- L12 Al3Ti (Pm-3m, No. 221), substitutional chromium on the titanium site (Cr_Ti), 1 in 8: DFT-r2SCAN lattice constant a 3.953 Å, mean distance from the doped site to its 12 nearest neighbours 2.779 Å, change in volume per atom -0.222 %